Relaxed structures from a DFT study of an O vacancy holding one H in amorphous In-Nb oxide (In:Nb = 5:1)

They can include metastable forms and reference structures, such as a clean host or a free molecule. Learned potentials proposed many of the starting structures, and made any amorphous part.

A periodic cell (In50Nb10O100), relaxed in r2SCAN:
160
Lattice="12.9982 0 0 0 12.9982 0 0 0 12.9982" pbc="T T T"
O 5.617 12.265 0.077
In 11.326 12.481 0.259
O 10.274 1.293 0.389
O 2.31 8.955 0.416
In 0.835 7.418 0.572
O 4.31 3.876 0.745
In 8.414 4.129 0.774
O 8.134 12.287 0.81
Nb 3.781 12.664 0.794
Nb 6.859 0.537 1.108
In 5.532 5.758 1.12
O 6.521 7.647 1.181
O 2.2 0.399 1.345
In 11.076 8.976 1.298
In 1.104 2.103 1.37
O 1.596 5.594 1.359
In 5.236 9.372 1.405
O 10.539 10.956 1.374
O 11.911 6.941 1.517
O 9.023 8.55 1.619
O 4.891 1.069 1.669
O 7.553 2.414 1.737
In 12.111 4.881 1.659
O 3.83 11.045 1.812
O 12.445 0.502 1.85
O 0.767 10.867 1.861
In 8.578 10.713 2.069
In 10.896 1.992 2.207
O 10.091 4.101 2.199
O 7.347 5.313 2.29
O 12.649 3.094 2.392
In 4.302 2.904 2.585
In 2.282 9.618 2.588
O 6.651 10.18 2.744
O 1.196 7.811 2.774
O 3.978 8.22 2.866
O 2.335 2.753 3.044
O 4.501 5.245 2.966
In 8.127 7.276 2.975
O 7.026 0.26 3.072
In 2.658 6.295 3.067
In 0.226 12.228 3.342
O 11.288 9.054 3.393
In 12.309 7.345 3.657
In 7.704 2.116 3.892
O 9.831 1.86 3.962
O 12.116 5.277 4.034
O 8.83 11.397 4.084
O 5.665 2.854 4.165
In 6.266 5.044 4.175
O 9.689 6.603 4.304
O 6.595 7.16 4.341
In 10.091 4.489 4.361
In 6.528 11.705 4.407
O 2.169 10.339 4.524
O 1.893 12.973 4.474
O 11.565 11.972 4.55
In 5.084 8.485 4.663
In 1.673 2.073 4.858
O 2.212 5.489 4.94
In 10.531 10.198 4.885
O 4.825 10.466 4.909
O 12.592 1.471 5.035
O 8.073 4.034 4.989
O 4.776 12.953 5.017
In 9.796 0.038 5.084
Nb 3.212 11.671 5.296
O 0.339 7.511 5.453
O 8.622 9.031 5.633
O 7.849 0.894 5.741
In 5.071 1.76 5.922
In 0.205 5.344 5.885
O 5.497 5.012 6.103
In 9.892 7.41 6.28
O 3.104 2.202 6.357
O 0.686 3.42 6.37
O 10.966 3.72 6.372
In 3.593 5.748 6.407
O 4.22 7.741 6.457
O 11.54 9.144 6.542
O 6.954 11.222 6.47
Nb 11.946 2.05 6.628
O 9.849 11.034 6.76
O 10.386 1.004 6.937
In 7.267 4.483 7.046
O 11.562 6.3 7.071
O 2.965 11.573 7.063
Nb 8.048 10 7.185
O 8.643 6.037 7.309
Nb 0.246 8.044 7.264
O 6.202 2.546 7.463
O 1.63 9.183 7.547
In 8.382 1.506 7.66
O 1.214 6.454 7.802
O 6.767 8.712 8.041
O 0.048 1.547 8.088
In 1.861 2.813 8.061
O 3.295 4.605 8.08
O 9.464 8.498 8.127
In 10.403 4.889 8.196
O 8.723 3.484 8.317
In 4.719 8.461 8.314
Nb 10.855 10.164 8.295
O 12.004 11.549 8.649
O 12.222 8.669 8.803
In 4.843 3.509 8.946
In 2.243 10.589 8.899
O 8.855 10.822 8.88
In 8.025 7.222 9.042
O 6.389 5.189 9.103
O 3.404 1.936 9.249
O 1.128 3.993 9.636
In 2.17 5.751 9.59
O 4.087 9.892 9.617
O 1.806 12.393 9.614
O 8.451 0.984 9.664
O 3.885 7.131 9.759
In 12.789 0.029 9.978
O 11.353 4.417 9.999
O 9.179 5.731 9.995
O 4.752 12.749 10.097
O 6.189 2.646 10.265
In 7.831 4.03 10.268
O 10.628 9.917 10.304
In 6.613 0.546 10.503
Nb 2.958 0.689 10.622
O 11.592 1.583 10.665
O 1.464 9.538 10.744
O 6.97 7.46 10.848
In 12.405 8.877 10.847
O 7.114 11.467 10.765
O 4.023 4.389 10.886
In 5.405 6.059 10.941
Nb 8.947 10.882 10.878
O 1.269 1.393 10.96
In 12.904 3.172 11.09
In 5.073 11.004 11.209
O 11.433 7.075 11.296
In 9.678 1.522 11.397
Nb 10.583 5.493 11.482
O 9.854 12.341 11.534
O 1.672 6.589 11.555
In 3.183 8.292 11.564
O 9.161 3.531 11.783
O 12.734 11.904 11.853
O 3.022 11.873 12.111
O 3.851 1.353 12.182
In 5.298 2.937 12.182
O 8.695 9.596 12.162
O 4.912 9.325 12.337
O 6.999 1.507 12.393
O 6.612 4.726 12.376
O 11.736 4.461 12.598
In 2.675 4.877 12.635
O 1.259 3.356 12.735
O 4.19 6.535 12.676
In 7.987 7.735 12.685
In 1.219 10.731 12.717
O 9.217 6.023 12.84
O 12.611 9.086 12.899

A periodic cell (HIn50Nb10O99, charge +1), relaxed in r2SCAN:
160
Lattice="12.9982 0 0 0 12.9982 0 0 0 12.9982" pbc="T T T"
O 5.538 12.259 0.038
In 11.216 12.46 0.194
O 2.332 8.988 0.415
O 9.987 1.15 0.524
In 0.863 7.482 0.603
O 4.228 3.875 0.682
Nb 3.711 12.709 0.735
In 8.339 4.194 0.758
O 7.979 12.125 0.77
Nb 6.805 0.509 0.992
In 5.515 5.81 1.097
O 6.514 7.714 1.176
In 1.093 2.116 1.287
In 11.056 9 1.325
O 2.117 0.371 1.368
O 1.6 5.661 1.394
In 5.225 9.404 1.382
O 10.515 10.983 1.431
O 11.943 6.978 1.531
O 4.859 1.088 1.605
In 12.144 4.908 1.632
O 12.366 0.523 1.739
O 7.422 2.479 1.661
O 8.993 8.607 1.699
O 3.816 11.08 1.738
O 0.819 10.803 1.963
In 10.857 2.055 2.125
O 10.088 4.137 2.141
In 8.508 10.68 2.095
O 7.327 5.382 2.298
O 12.646 3.09 2.352
In 4.284 2.943 2.521
In 2.416 9.681 2.657
O 1.256 7.92 2.843
O 4.481 5.246 2.907
O 4.056 8.274 2.889
O 7.019 0.299 2.964
O 2.324 2.677 3.008
In 8.135 7.291 3.037
O 6.45 10.178 3.026
In 2.709 6.391 3.089
In 0.038 12.227 3.21
O 11.341 9.087 3.407
In 12.338 7.354 3.647
In 7.643 2.171 3.776
O 9.8 1.952 3.907
O 12.156 5.279 4.016
O 5.588 2.861 4.144
O 8.851 11.402 4.056
In 6.208 5.147 4.156
In 10.088 4.461 4.304
O 9.741 6.573 4.277
O 6.556 7.257 4.338
In 6.764 11.928 4.502
O 1.719 12.787 4.469
In 5.274 8.872 4.644
O 3.471 10.357 4.571
O 11.531 11.971 4.574
In 1.529 2.075 4.766
O 8.019 4.047 4.89
In 10.512 10.186 4.895
In 9.82 0.118 4.964
O 12.514 1.444 5.015
O 2.247 5.565 4.951
O 4.894 12.87 5.167
Nb 3.19 11.994 5.41
O 0.299 7.552 5.474
O 8.696 8.914 5.542
O 7.784 0.727 5.552
In 4.971 1.87 5.889
In 0.253 5.359 5.864
O 6.48 10.393 6.007
O 5.463 5.091 6.081
O 2.949 1.762 6.26
O 0.694 3.397 6.3
O 10.974 3.73 6.312
In 9.975 7.335 6.257
In 3.609 5.968 6.423
O 4.278 7.956 6.382
Nb 11.857 2.046 6.613
O 11.481 9.181 6.558
O 9.647 10.992 6.735
O 10.282 1.009 6.872
In 7.26 4.476 6.946
O 11.626 6.264 7.112
Nb 8.005 9.812 7.068
O 2.958 11.632 7.129
O 8.687 5.986 7.251
Nb 0.223 8.072 7.288
O 6.123 2.623 7.383
O 1.497 9.346 7.476
In 8.236 1.344 7.629
O 1.329 6.572 7.801
O 3.261 4.575 7.928
In 1.812 2.785 8.01
O 9.347 8.468 8.016
O 12.913 1.609 8.108
O 8.713 3.393 8.065
O 6.779 8.606 8.063
H 7.029 0.095 8.232
In 10.402 4.822 8.169
In 4.729 8.516 8.307
Nb 10.751 10.169 8.305
O 11.825 11.603 8.665
O 12.147 8.684 8.797
In 4.804 3.574 8.898
O 8.73 10.721 8.853
In 7.979 7.076 9.015
In 2.19 10.581 8.956
O 6.453 5.146 9.079
O 3.374 1.949 9.162
O 1.081 4.032 9.539
In 2.235 5.721 9.579
O 4.046 9.902 9.635
O 1.721 12.41 9.597
O 3.927 7.131 9.711
O 8.488 1.478 9.841
O 9.159 5.597 9.927
In 12.727 0.025 10.035
O 11.293 4.299 9.995
In 7.92 3.74 10.075
O 4.695 12.77 10.075
In 6.628 0.564 10.239
O 6.067 2.651 10.237
O 10.537 9.85 10.282
Nb 2.933 0.708 10.556
O 1.414 9.514 10.739
O 7.08 11.523 10.732
O 3.947 4.46 10.799
O 6.98 7.447 10.829
In 12.352 8.83 10.849
O 1.258 1.455 10.876
In 5.446 6.02 10.92
Nb 8.87 10.851 10.863
O 11.631 1.521 10.971
In 12.904 3.204 11.044
O 11.37 7.026 11.225
In 5.048 11.051 11.204
O 9.805 12.323 11.446
In 9.66 1.575 11.535
Nb 10.511 5.449 11.469
O 1.671 6.616 11.541
In 3.201 8.292 11.543
O 9.113 3.603 11.822
O 12.694 11.856 11.876
O 2.95 11.892 12.076
O 3.768 1.363 12.159
In 5.281 2.918 12.174
O 8.646 9.622 12.21
O 6.948 1.452 12.308
O 4.921 9.355 12.314
O 6.528 4.744 12.447
O 11.701 4.466 12.589
In 2.653 4.938 12.63
O 4.191 6.567 12.64
O 1.232 3.418 12.708
In 7.949 7.749 12.667
In 1.2 10.706 12.722
O 9.197 6.078 12.833
O 12.579 9.093 12.899

A periodic cell (HIn50Nb10O99, charge +1), relaxed in HSE06:
160
Lattice="12.9982 0 0 0 12.9982 0 0 0 12.9982" pbc="T T T"
O 5.527 12.263 0.055
In 11.218 12.442 0.236
O 2.319 8.993 0.411
O 10.082 1.18 0.475
In 0.881 7.476 0.615
O 4.223 3.867 0.68
In 8.315 4.17 0.737
Nb 3.697 12.713 0.718
O 7.972 12.174 0.836
Nb 6.77 0.521 1.014
In 5.519 5.814 1.085
O 6.515 7.718 1.143
O 2.13 0.43 1.323
In 1.107 2.171 1.282
O 1.712 5.719 1.378
In 11.058 8.989 1.355
In 5.238 9.417 1.376
O 10.497 10.957 1.424
O 11.975 6.978 1.55
O 4.836 1.095 1.593
In 11.993 4.923 1.622
O 7.45 2.446 1.667
O 8.994 8.607 1.698
O 3.806 11.1 1.727
O 12.362 0.511 1.791
O 0.834 10.823 1.987
In 10.866 2.037 2.136
In 8.501 10.678 2.103
O 10.043 4.118 2.164
O 12.617 3.129 2.275
O 7.328 5.381 2.275
In 4.275 2.944 2.516
In 2.432 9.696 2.643
O 4.508 5.251 2.898
O 1.286 7.937 2.854
O 4.069 8.297 2.876
O 6.948 0.302 2.993
O 2.319 2.69 3.016
In 8.125 7.285 3.01
O 6.457 10.179 3.011
In 2.752 6.414 3.084
In 0.06 12.237 3.246
O 11.309 9.042 3.436
In 12.407 7.375 3.653
In 7.643 2.146 3.78
O 9.791 1.899 3.883
O 12.118 5.316 4.018
O 5.579 2.85 4.133
In 6.234 5.14 4.134
O 8.86 11.392 4.062
In 10.061 4.479 4.319
O 9.657 6.549 4.301
O 6.544 7.26 4.293
In 6.78 11.929 4.522
O 1.752 12.785 4.486
In 5.285 8.867 4.638
O 3.491 10.346 4.57
O 11.538 11.95 4.583
In 1.551 2.082 4.776
O 8.013 4.015 4.882
In 10.521 10.176 4.923
In 9.831 0.101 4.96
O 12.545 1.458 4.992
O 2.263 5.629 4.955
O 4.89 12.86 5.211
Nb 3.205 11.965 5.409
O 0.287 7.551 5.509
O 7.807 0.712 5.559
O 8.7 8.909 5.569
In 0.241 5.383 5.846
In 4.973 1.868 5.88
O 6.51 10.387 6.006
O 5.505 5.105 6.051
O 2.961 1.847 6.264
O 0.692 3.437 6.272
O 10.962 3.719 6.299
In 9.951 7.317 6.261
In 3.665 5.958 6.393
O 4.306 7.948 6.395
Nb 11.873 2.057 6.578
O 11.468 9.182 6.59
O 10.313 1.01 6.849
O 9.64 10.965 6.763
In 7.26 4.446 6.945
O 11.595 6.253 7.096
Nb 8.013 9.795 7.078
O 2.948 11.612 7.109
O 8.678 5.959 7.258
Nb 0.194 8.079 7.318
O 6.086 2.637 7.379
O 1.437 9.366 7.501
In 8.282 1.316 7.639
O 3.277 4.621 7.929
O 1.255 6.611 7.883
O 12.934 1.646 8.038
In 1.814 2.826 7.986
O 9.335 8.451 8.023
O 8.709 3.366 8.062
O 6.785 8.604 8.071
H 7.061 0.103 8.226
In 10.398 4.808 8.161
In 4.745 8.512 8.319
Nb 10.738 10.15 8.334
O 11.798 11.577 8.696
O 12.115 8.672 8.823
In 4.796 3.57 8.902
O 8.734 10.696 8.873
In 7.978 7.054 9.008
In 2.19 10.573 8.965
O 6.455 5.127 9.079
O 3.349 1.959 9.164
O 1.111 4.035 9.538
In 2.236 5.742 9.578
O 4.05 9.913 9.614
O 1.721 12.4 9.597
O 3.937 7.144 9.721
O 8.482 1.469 9.865
O 9.155 5.573 9.917
O 11.304 4.314 9.982
In 7.915 3.719 10.066
O 4.696 12.775 10.082
In 12.738 12.978 10.067
O 6.064 2.651 10.237
In 6.624 0.575 10.276
O 10.526 9.839 10.306
Nb 2.93 0.718 10.545
O 7.085 11.537 10.735
O 11.645 1.539 10.849
O 3.963 4.46 10.797
O 6.993 7.413 10.819
O 1.397 9.512 10.751
O 1.263 1.43 10.887
In 5.452 6.01 10.911
In 12.338 8.807 10.867
Nb 8.867 10.851 10.868
In 12.923 3.204 11.017
O 11.355 7.004 11.227
In 5.051 11.06 11.197
Nb 10.5 5.436 11.447
In 9.714 1.573 11.502
O 1.694 6.62 11.534
O 9.802 12.303 11.468
In 3.205 8.283 11.555
O 9.106 3.585 11.807
O 12.695 11.868 11.92
O 3.768 1.358 12.128
O 2.936 11.899 12.083
In 5.262 2.923 12.165
O 8.594 9.626 12.189
O 6.889 1.454 12.337
O 4.893 9.383 12.318
O 6.52 4.731 12.459
O 11.673 4.468 12.573
In 2.67 4.949 12.622
O 4.22 6.566 12.618
In 7.955 7.738 12.648
O 1.238 3.442 12.68
In 1.197 10.695 12.721
O 9.193 6.064 12.814
O 12.569 9.07 12.915

A periodic cell (In50Nb10O100), relaxed in HSE06:
160
Lattice="12.9982 0 0 0 12.9982 0 0 0 12.9982" pbc="T T T"
O 5.605 12.272 0.098
In 11.336 12.471 0.28
O 10.316 1.287 0.37
O 2.3 8.955 0.412
In 0.855 7.413 0.588
O 4.306 3.869 0.743
In 8.376 4.118 0.757
Nb 3.767 12.674 0.778
O 8.118 12.321 0.862
Nb 6.83 0.545 1.127
In 5.533 5.764 1.11
O 6.522 7.657 1.157
O 2.212 0.445 1.32
O 1.698 5.646 1.343
In 11.079 8.971 1.328
In 1.114 2.145 1.367
In 5.25 9.392 1.401
O 10.53 10.94 1.359
O 11.941 6.94 1.535
In 11.979 4.893 1.641
O 9.028 8.547 1.622
O 4.873 1.072 1.666
O 7.54 2.404 1.741
O 3.819 11.063 1.786
O 12.446 0.504 1.873
O 0.779 10.878 1.864
In 8.583 10.724 2.078
In 10.898 1.984 2.197
O 10.044 4.091 2.209
O 12.618 3.129 2.319
O 7.343 5.327 2.278
In 4.295 2.905 2.578
In 2.295 9.636 2.578
O 6.659 10.203 2.726
O 1.223 7.827 2.782
O 3.99 8.248 2.865
O 4.518 5.252 2.951
In 8.107 7.286 2.965
O 6.986 0.265 3.096
O 2.333 2.749 3.057
In 2.694 6.318 3.065
In 0.233 12.233 3.345
O 11.272 9.024 3.421
In 12.366 7.361 3.66
O 9.812 1.813 3.917
In 7.695 2.104 3.895
O 12.079 5.308 4.041
O 8.85 11.389 4.092
O 5.651 2.855 4.161
In 6.274 5.052 4.156
O 9.614 6.593 4.327
O 6.563 7.179 4.303
In 10.064 4.52 4.366
In 6.531 11.703 4.417
O 2.215 10.34 4.514
O 1.897 12.957 4.487
O 11.575 11.959 4.55
In 5.065 8.493 4.675
In 1.681 2.052 4.86
O 2.233 5.552 4.947
In 10.547 10.194 4.914
O 4.842 10.474 4.908
O 12.609 1.492 5.023
O 8.063 4.019 4.974
In 9.81 0.038 5.062
O 4.774 12.951 5.068
Nb 3.225 11.666 5.304
O 0.322 7.508 5.482
O 8.638 9.026 5.658
O 7.888 0.898 5.756
In 5.05 1.776 5.919
In 0.205 5.361 5.868
O 5.52 5.045 6.079
In 9.877 7.397 6.288
O 3.091 2.221 6.352
O 0.683 3.45 6.355
O 10.958 3.709 6.362
In 3.624 5.755 6.403
O 4.237 7.749 6.482
O 6.984 11.192 6.467
Nb 11.962 2.066 6.607
O 11.535 9.145 6.572
O 9.855 11.005 6.795
O 10.42 1.005 6.908
In 7.258 4.471 7.036
O 11.54 6.289 7.063
O 2.969 11.543 7.051
Nb 8.066 9.987 7.194
O 8.634 6.022 7.318
Nb 0.217 8.049 7.288
O 6.17 2.569 7.449
O 1.552 9.219 7.558
In 8.431 1.492 7.657
O 1.178 6.49 7.851
O 0.055 1.575 8.047
In 1.856 2.837 8.049
O 3.306 4.625 8.076
O 9.461 8.487 8.137
O 6.787 8.709 8.055
In 10.402 4.875 8.184
O 8.721 3.472 8.286
In 4.754 8.459 8.335
Nb 10.85 10.148 8.326
O 11.978 11.53 8.687
O 12.194 8.654 8.827
In 2.252 10.579 8.906
O 8.858 10.799 8.901
In 4.835 3.5 8.954
In 8.04 7.208 9.046
O 6.391 5.156 9.108
O 3.389 1.934 9.239
O 1.145 4.003 9.631
In 2.174 5.767 9.584
O 4.096 9.901 9.601
O 1.813 12.381 9.617
O 8.449 1.016 9.67
O 3.906 7.136 9.765
O 11.342 4.397 9.985
O 9.173 5.697 9.983
In 12.806 12.996 10.006
O 4.761 12.757 10.111
In 7.838 3.985 10.231
O 6.183 2.637 10.269
O 10.621 9.903 10.329
In 6.622 0.551 10.524
Nb 2.964 0.694 10.611
O 11.626 1.573 10.647
O 6.99 7.426 10.844
O 1.455 9.524 10.754
O 7.12 11.48 10.772
O 1.285 1.384 10.948
O 4.04 4.383 10.888
In 5.42 6.041 10.933
In 12.396 8.848 10.864
Nb 8.944 10.875 10.884
In 12.925 3.172 11.073
In 5.076 11.013 11.205
O 11.423 7.036 11.275
In 9.724 1.512 11.383
Nb 10.569 5.474 11.455
O 1.697 6.586 11.544
O 9.839 12.327 11.541
In 3.191 8.278 11.577
O 9.135 3.498 11.769
O 12.739 11.902 11.883
O 8.657 9.591 12.143
O 3.009 11.886 12.115
O 3.847 1.35 12.157
In 5.29 2.938 12.182
O 4.889 9.352 12.342
O 6.946 1.5 12.417
O 6.603 4.715 12.406
O 11.709 4.457 12.579
In 2.693 4.884 12.625
O 1.263 3.375 12.719
O 4.219 6.534 12.651
In 7.994 7.722 12.68
In 1.22 10.715 12.713
O 9.217 6.007 12.817
O 12.599 9.052 12.911

A periodic cell (HIn50Nb10O99, charge +1), relaxed in r2SCAN:
160
Lattice="12.9982 0 0 0 12.9982 0 0 0 12.9982" pbc="T T T"
O 5.605 12.277 0.055
In 11.302 12.488 0.248
O 10.252 1.298 0.367
O 2.3 8.983 0.399
In 0.834 7.442 0.553
O 4.303 3.89 0.724
In 8.408 4.14 0.748
O 8.122 12.28 0.771
Nb 3.777 12.678 0.79
Nb 6.857 0.54 1.083
In 5.519 5.769 1.101
O 6.525 7.652 1.15
O 2.192 0.406 1.35
In 11.063 8.98 1.292
In 1.102 2.119 1.354
O 1.584 5.614 1.353
In 5.251 9.386 1.386
O 10.537 10.966 1.383
O 11.92 6.962 1.508
In 12.125 4.902 1.636
O 9.014 8.556 1.591
O 4.895 1.077 1.659
O 7.555 2.415 1.708
O 12.434 0.522 1.826
O 3.845 11.061 1.808
O 0.776 10.878 1.888
In 8.566 10.714 2.04
In 10.888 2.025 2.166
O 10.089 4.125 2.169
O 7.332 5.309 2.26
O 12.645 3.113 2.375
In 4.293 2.916 2.562
In 2.306 9.635 2.573
O 1.211 7.838 2.767
O 4.004 8.234 2.841
O 6.653 10.182 2.751
In 8.1 7.278 2.93
O 7.048 0.246 3.049
O 2.334 2.729 3.044
O 4.49 5.245 2.951
In 2.66 6.312 3.054
In 0.235 12.285 3.321
O 11.251 9.035 3.394
In 12.337 7.363 3.641
O 9.831 1.884 3.931
In 7.698 2.114 3.858
O 12.098 5.303 4.024
O 5.665 2.849 4.136
In 6.264 5.045 4.149
O 8.856 11.39 4.074
In 10.081 4.5 4.328
O 9.646 6.612 4.29
O 6.583 7.154 4.313
In 6.622 11.711 4.446
O 11.587 11.996 4.55
O 1.927 12.906 4.503
In 5.086 8.504 4.645
O 2.414 10.24 4.552
In 1.694 2.034 4.857
O 2.187 5.501 4.92
In 10.565 10.229 4.865
In 9.816 0.072 5.039
O 12.616 1.46 5.016
O 8.071 4.026 4.965
O 5.025 10.459 5.136
O 4.843 12.936 5.052
Nb 3.293 11.657 5.337
O 0.327 7.529 5.46
O 7.851 0.862 5.719
O 8.48 9.038 5.664
In 5.078 1.784 5.902
In 0.188 5.335 5.866
O 5.491 4.975 6.077
In 9.885 7.405 6.238
O 3.112 2.19 6.355
O 0.695 3.418 6.353
O 10.98 3.73 6.354
In 3.594 5.718 6.365
O 4.205 7.711 6.42
H 7.107 11.373 6.393
O 11.472 9.132 6.525
Nb 11.958 2.057 6.605
O 9.778 11.007 6.727
O 10.389 1.013 6.904
In 7.269 4.471 7.012
O 11.538 6.313 7.062
O 3 11.548 7.094
Nb 8.043 9.928 7.217
O 8.611 6.061 7.275
Nb 0.227 8.024 7.274
O 6.212 2.544 7.453
In 8.392 1.512 7.639
O 1.619 9.16 7.575
O 1.162 6.444 7.822
O 6.658 8.829 7.999
O 0.038 1.554 8.074
In 1.853 2.818 8.054
O 3.283 4.611 8.059
O 9.357 8.521 8.074
In 10.399 4.891 8.182
O 8.723 3.495 8.295
In 4.589 8.489 8.264
Nb 10.837 10.197 8.278
O 11.962 11.586 8.608
O 12.175 8.706 8.781
O 8.801 10.831 8.845
In 4.832 3.522 8.924
In 2.197 10.602 8.915
In 7.937 7.168 9.003
O 6.398 5.232 9.077
O 3.394 1.951 9.25
O 8.438 0.98 9.64
O 1.119 3.994 9.628
In 2.165 5.746 9.591
O 4.036 9.886 9.635
O 1.775 12.42 9.597
O 3.856 7.139 9.738
In 12.773 0.053 9.974
O 11.351 4.438 9.984
O 9.172 5.749 9.962
O 4.732 12.756 10.08
O 6.182 2.672 10.241
In 7.823 4.05 10.255
O 10.579 9.927 10.259
In 6.59 0.567 10.475
Nb 2.942 0.706 10.621
O 11.575 1.603 10.646
O 1.423 9.558 10.738
O 7.091 11.481 10.735
O 6.946 7.497 10.809
In 12.373 8.906 10.839
O 4.009 4.411 10.86
In 5.383 6.081 10.924
Nb 8.91 10.902 10.875
O 1.255 1.404 10.973
In 12.892 3.188 11.084
In 5.05 11.018 11.2
O 11.415 7.102 11.278
In 9.659 1.534 11.375
Nb 10.577 5.513 11.459
In 3.17 8.317 11.544
O 9.839 12.347 11.513
O 1.662 6.608 11.55
O 9.157 3.546 11.762
O 12.706 11.905 11.838
O 3.003 11.891 12.106
O 3.845 1.369 12.174
In 5.289 2.953 12.16
O 8.683 9.621 12.16
O 6.602 4.744 12.338
O 4.909 9.336 12.325
O 6.99 1.514 12.365
O 11.728 4.486 12.58
In 2.664 4.898 12.627
In 7.981 7.745 12.648
O 1.247 3.38 12.728
O 4.178 6.552 12.661
In 1.199 10.751 12.718
O 9.201 6.037 12.809
O 12.594 9.111 12.892

A periodic cell (HIn50Nb10O99, charge +1), relaxed in HSE06:
160
Lattice="12.9982 0 0 0 12.9982 0 0 0 12.9982" pbc="T T T"
O 5.596 12.285 0.073
In 11.32 12.482 0.268
O 10.297 1.293 0.353
O 2.291 8.981 0.393
In 0.853 7.434 0.568
O 4.299 3.88 0.725
In 8.371 4.129 0.734
O 8.109 12.317 0.825
Nb 3.764 12.685 0.77
Nb 6.829 0.549 1.1
In 5.523 5.773 1.095
O 6.526 7.661 1.13
O 2.207 0.451 1.32
O 1.676 5.66 1.339
In 11.07 8.978 1.317
In 1.111 2.157 1.354
In 5.261 9.402 1.382
O 10.532 10.954 1.365
O 11.946 6.96 1.524
In 11.995 4.912 1.621
O 9.023 8.554 1.599
O 4.878 1.076 1.657
O 7.538 2.407 1.714
O 3.833 11.077 1.779
O 12.44 0.525 1.851
O 0.787 10.889 1.883
In 8.576 10.725 2.046
In 10.891 2.014 2.163
O 10.044 4.114 2.182
O 12.617 3.146 2.307
O 7.332 5.326 2.254
In 4.289 2.913 2.558
In 2.315 9.652 2.562
O 6.664 10.206 2.72
O 1.234 7.851 2.774
O 4.012 8.261 2.842
O 4.506 5.253 2.937
In 8.081 7.291 2.925
O 7.01 0.254 3.074
O 2.333 2.73 3.054
In 2.691 6.33 3.052
In 0.245 12.282 3.325
O 11.249 9.018 3.416
In 12.383 7.379 3.642
O 9.808 1.837 3.889
In 7.687 2.106 3.864
O 12.06 5.331 4.025
O 5.65 2.854 4.139
In 6.268 5.057 4.135
O 8.867 11.376 4.086
In 10.051 4.535 4.333
O 9.583 6.614 4.317
O 6.551 7.176 4.278
In 6.616 11.704 4.433
O 2.425 10.261 4.532
O 11.592 11.99 4.546
O 1.929 12.902 4.507
In 5.062 8.507 4.661
In 1.7 2.02 4.857
O 2.211 5.559 4.928
In 10.588 10.231 4.889
In 9.821 0.07 5.022
O 12.632 1.485 5.006
O 8.061 4.017 4.951
O 5.018 10.468 5.093
O 4.837 12.937 5.09
Nb 3.3 11.657 5.334
O 0.305 7.513 5.485
O 7.882 0.867 5.74
O 8.472 9.026 5.696
In 0.186 5.35 5.839
In 5.059 1.794 5.903
O 5.515 5.027 6.059
O 3.098 2.209 6.348
O 0.689 3.451 6.344
O 10.969 3.717 6.343
In 9.879 7.395 6.254
In 3.619 5.736 6.37
H 7.088 11.333 6.398
O 4.214 7.732 6.456
O 11.45 9.12 6.546
Nb 11.971 2.072 6.585
O 9.775 10.972 6.757
O 10.421 1.011 6.877
In 7.261 4.463 7.002
O 11.528 6.294 7.06
O 3.011 11.527 7.074
Nb 8.065 9.914 7.228
O 8.61 6.044 7.284
Nb 0.194 8.029 7.291
O 6.178 2.575 7.439
In 8.439 1.498 7.638
O 1.494 9.243 7.551
O 1.154 6.511 7.882
O 0.045 1.581 8.036
In 1.85 2.841 8.042
O 6.686 8.826 8.022
O 3.297 4.63 8.056
O 9.352 8.507 8.092
In 10.403 4.872 8.172
O 8.722 3.482 8.264
In 4.647 8.477 8.301
Nb 10.83 10.178 8.314
O 11.937 11.564 8.64
O 12.134 8.68 8.8
In 4.827 3.515 8.933
In 2.208 10.593 8.909
O 8.82 10.81 8.87
In 7.957 7.146 9.012
O 6.407 5.203 9.086
O 3.383 1.948 9.236
O 8.437 1.019 9.65
O 1.135 4.007 9.62
In 2.176 5.76 9.592
O 4.042 9.894 9.617
O 1.785 12.405 9.598
O 3.885 7.141 9.754
In 12.793 0.023 9.995
O 11.339 4.409 9.975
O 9.171 5.707 9.953
O 4.746 12.763 10.091
O 6.176 2.663 10.247
In 7.834 3.998 10.216
O 10.582 9.915 10.288
In 6.602 0.57 10.499
Nb 2.95 0.708 10.605
O 11.611 1.589 10.633
O 1.415 9.54 10.738
O 7.101 11.491 10.743
O 6.969 7.459 10.81
In 12.37 8.866 10.848
O 1.275 1.398 10.95
O 4.026 4.405 10.863
In 5.404 6.059 10.925
Nb 8.912 10.893 10.882
In 12.915 3.186 11.067
In 5.053 11.027 11.196
O 11.41 7.056 11.256
In 9.708 1.524 11.366
Nb 10.565 5.487 11.437
O 1.689 6.604 11.544
O 9.825 12.333 11.524
In 3.18 8.3 11.559
O 9.131 3.513 11.752
O 12.717 11.91 11.865
O 3.842 1.363 12.146
O 8.651 9.614 12.143
O 2.994 11.9 12.106
In 5.281 2.953 12.162
O 4.887 9.361 12.328
O 6.938 1.509 12.391
O 6.593 4.731 12.375
O 11.704 4.478 12.564
In 2.682 4.901 12.624
O 4.208 6.548 12.643
In 7.991 7.733 12.648
O 1.256 3.392 12.712
In 1.201 10.732 12.706
O 9.204 6.02 12.788
O 12.585 9.076 12.897
